r2SCAN molecular dynamics predicts that one impact of a neutral 50 eV Ar atom on restructured model of amorphous Si₃N₄ containing NH₂ and NH (55° off-normal incidence, trajectory 1.34 Å from H 2.4 Å beneath the top and 1.36 Å from N 3.0 Å beneath the top, 0 K substrate) (remark: one trajectory, not a mean; a learned potential made the glass) has a greatest recoil energy of any of the slab's H atoms of 1.43 eV.